r2SCAN+rVV10 predicts that ZnO has an E<sub>f</sub> of -1.66 eV per atom. Measurements on it find a formation enthalpy of -83.17 kcal/mol (powder, 298 K, inactive, BET 0.5 m2/g).
HSE predicts that CsRb2As2Cl9 (P-3m1) has a calculated bandgap energy of 3.10 eV.